DFT results

compound	symmetry	functional	result
AlB2P3	#156	r²SCAN	lowest optical phonon at the zone centre (negative if imaginary) 123.5 cm⁻¹
V3WZr2	#166	r2SCAN+rVV10+SOC	calculated band gap 0.0 eV